crystal	case	functional	remark	cluster binding energy per atom vs. separated adatoms on the surface (positive = bound) [eV]	formation energy per atom relative to the bulk metal [eV]	energy released per atom on forming the adsorbed cluster from free gas-phase atoms (positive if exothermic) [eV]	ΔE of fission into supported clusters of size 3 and 2 [eV]
a 5-atom Ti cluster on monolayer MoTe2	lowest form found, unreacted with the surface	GGA-PBEsol	the same calculation in r2SCAN+rVV10 missed its lab check	1.52	1.93	3.89	2.53